Calculated properties

formula	symmetry	system	method	remark	calculated combined extension of occupied and unoccupied surface states into the gap [eV]	calculated energy by which filled surface states extend into the bandgap [eV]	calculated energy depth to which empty surface states extend into the bandgap [eV]
HfW2O8	C2/c	face: (0 0 1)	a search for surface states (r2SCAN)	may differ on a face or cut of like energy	0.32	0.32	0.00
rhombohedral CdGaSbSe	R3m	-	a search for surface states (r2SCAN+rVV10)	may differ on a face or cut of like energy	0.00	0.00	0.00